monoclinic NaLiTiCrSe4 (space group P2, #3), 2/2 superlattice / PBEsol / spin polarization near EF 58.95 % / largest atomic spin magnetic moment 2.924 μ_B
rhombohedral VGeO2 (space group R-3m, #166) / LDA (remark: doubtful: the result may owe much to the strain of another method's geometry) / spin polarization near EF 60.49 % / largest atomic spin magnetic moment 1.540 μ_B